With GGA-PBEsol, we obtain for wurtzite beryllium sulfide (under 20 GPa pressure) (remark: without LO-TO splitting) a highest optical phonon frequency at Γ of 732 cm-1.
Calculations on rhombohedral Ge1 Sb1 Sc1 Te4 (space group R3m, rhombohedral) (under biaxial strain of -1.6% in the (0001) plane) with LDA yield a strain energy Es of 3.835 meV per atom and a direction-averaged in-plane stress σip (positive for tension) of -1.315 GPa.
With GGA-PBEsol, we obtain for monoclinic Cd2 Hg2 Se3 Te1 (space group Pm, monoclinic) a heat of formation of -0.34 eV atom⁻¹.
With PET-OMat-S+D3(BJ) (machine-learned potential), we obtain for monoclinic Al7 Ga1 N4 P4 (space group Pm, monoclinic) an average volume per atom of 14.8 Å³/atom.
Calculations on Ir2P (space group Fm-3m) with MACE-MPA-0 (machine-learned potential) yield a shear modulus (VRH average) of 118.2 GPa, an E_VRH of 311.4 GPa, a c11 of 553.4 GPa, a c12 of 149.1 GPa, a c44 of 81.25 GPa and a Poisson's ratio from the Hill-averaged bulk and shear moduli of 0.317.
With r²SCAN, we obtain for cubic Ga1 In3 P4 (space group I-43m, cubic) a density ρ of 5.574 g/cc, a ⟨dNN⟩ of 2.526 Å, a lattice parameter a of 6.844 Å and a mean distance d_avg of the 2 nearest atoms from the P site of 2.585 Å.
With PET-OMAD-S (machine-learned potential), we obtain for rhombohedral Al1 C1 Si1 Ta1 (space group R3m, rhombohedral) a heat of formation of -0.23 eV atom⁻¹.
Calculations on tetragonal Ca2 Ni6 P5 (space group I4/mmm, tetragonal) (uniaxial strain ∥ [001]: -1.5%) with r²SCAN yield a near-Fermi-level density of states (DOS, window half-width ≈ 0.4 eV) of 0.513 states/eV per atom.
Calculations on rhombohedral S1 Te1 W1 (space group R3m, rhombohedral) (R3m ordered phase, 55% dissimilar pairs) with r2SCAN+rVV10 (remark: doubtful: it includes the strain energy of another functional's geometry) yield an energy measured from that of the R3m ordering with an unlike-pair fraction of 40% of -25.11 meV per atom.
With HSE06@PBE, we obtain for monoclinic Br4 Cs3 La3 Si2 (space group Cc, monoclinic) (at the lattice parameters of Cs3La3Si2I4) a theoretical direct band gap of 1.128 eV.
Calculations on tetragonal Mg1 O2 Zn1 (space group P4/nmm, tetragonal) with MACE-MPA-0 (machine-learned potential) yield an average volume per atom of 15.1 Å³/atom.
With LDA, we obtain for δ1-molybdenum mononitride a near-Fermi-level density of states (DOS, window half-width ≈ 0.2 eV) of 0.524 states/eV per atom and a mean Fermi speed of 6.469 10⁵ m/s.